First-principles data

Within r²SCAN molecular dynamics, one impact of a neutral 50 eV Ar atom on (2×1)-reconstructed silicon (100) surface with one chlorine atom bonded to each dimer atom (incident at 75° from the normal, on a line that passes 0.97 Å from Cl 1.9 Å above the top and 0.70 Å from Cl 1.9 Å above the top, slab at 0 K, depths below the host's highest atom, negative above it) (remark: one trajectory, not a mean) is found to have a kinetic energy (KE) of the substrate atoms at a simulation time of 0.8 fs of 0.00 eV, a kinetic energy (KE) of the substrate atoms at a simulation time of 5 fs of 0.00 eV, a kinetic energy (KE) of the substrate atoms at a simulation time of 9.2 fs of 0.00 eV, a kinetic energy (KE) of the substrate atoms at a simulation time of 13.4 fs of 0.00 eV, a kinetic energy (KE) of the substrate atoms at a simulation time of 17.6 fs of 0.00 eV and a kinetic energy (KE) of the substrate atoms at a simulation time of 21.7 fs of 0.00 eV.